1. Mo2CoIr2Si4 (molybdenum cobalt iridium silicide) (Imm2, no. 44): r2SCAN meta-GGA mean distance from Ir to its 8 nearest neighbours 2.501 Å
2. intermetallic Co2IrCu3Al3 (Fmm2, no. 42): r2SCAN meta-GGA mean distance from Ir to its 8 nearest neighbours 2.533 Å
3. intermetallic Y4CoIrPd (P2/m, no. 10): r2SCAN meta-GGA mean distance from Ir to its 8 nearest neighbours 2.947 Å, mean distance from Co to its 8 nearest neighbours 2.928 Å